Computed values

## an adlayer of CH3C on Mo/Si-terminated tetragonal MoSi2(110), 1.25 nm² cell
optB88-vdW//rev-vdW-DF2 results
remark: not checked against measurements; the surface itself rearranges
adsorbate formation energy averaged over the layer, 8.8 nm⁻², with chemical potentials set by CH<sub>4</sub>(g) and H<sub>2</sub>(g): 2.04 eV
adsorbate formation energy averaged over the layer, 9.6 nm⁻², with chemical potentials set by CH<sub>4</sub>(g) and H<sub>2</sub>(g): 2.19 eV
adsorbate formation energy averaged over the layer, 10.4 nm⁻², with chemical potentials set by CH<sub>4</sub>(g) and H<sub>2</sub>(g): 2.30 eV

## layer of adsorbed NH<sub>2</sub> on silicon-terminated TiSi<sub>2</sub> (111) with the C54 structure (Strukturbericht), 1.36 nm² cell
rev-vdW-DF2 results
remark: not checked against measurements
adsorbate formation energy averaged over the layer, 0.7 nm⁻², with chemical potentials set by NH<sub>3</sub>(g) and H<sub>2</sub>(g): -0.77 eV

## HCOO adlayer on the Ru(10-11) surface, 0.93 nm² cell
optB88-vdW//rev-vdW-DF2 results
integral formation energy per adsorbate at 1.1 nm⁻² coverage, vs. H<sub>2</sub>O(g), CH<sub>4</sub>(g) and H<sub>2</sub>(g): 0.37 eV
integral formation energy per adsorbate at 2.2 nm⁻² coverage, vs. H<sub>2</sub>O(g), CH<sub>4</sub>(g) and H<sub>2</sub>(g): 0.37 eV
integral formation energy per adsorbate at 3.2 nm⁻² coverage, vs. H<sub>2</sub>O(g), CH<sub>4</sub>(g) and H<sub>2</sub>(g): 0.39 eV
integral formation energy per adsorbate at 4.3 nm⁻² coverage, vs. H<sub>2</sub>O(g), CH<sub>4</sub>(g) and H<sub>2</sub>(g): 0.37 eV
integral formation energy per adsorbate at 5.4 nm⁻² coverage, vs. H<sub>2</sub>O(g), CH<sub>4</sub>(g) and H<sub>2</sub>(g): 0.41 eV
integral formation energy per adsorbate at 6.5 nm⁻² coverage, vs. H<sub>2</sub>O(g), CH<sub>4</sub>(g) and H<sub>2</sub>(g): 0.43 eV

## CHC overlayer on CoSi<sub>2</sub>(110) with both Co and Si exposed, 1.21 nm² cell
optB88-vdW//rev-vdW-DF2 results
remark: not checked against measurements; lies above a mixture of thinner and denser layers in rev-vdW-DF2
adsorbate formation energy averaged over the layer, 7.4 nm⁻², with chemical potentials set by CH<sub>4</sub>(g) and H<sub>2</sub>(g): 3.56 eV
adsorbate formation energy averaged over the layer, 8.2 nm⁻², with chemical potentials set by CH<sub>4</sub>(g) and H<sub>2</sub>(g): 3.66 eV